First-principles data

1. PbTiCSn in #25: DFT-LDA average DOS within approximately ±0.2 eV of the Fermi level 0.577 states/eV per atom
2. Ta in Fm-3m: WC+SOC average DOS within approximately ±0.2 eV of the Fermi level 1.347 states/eV per atom, average Fermi velocity 5.117 10⁵ m/s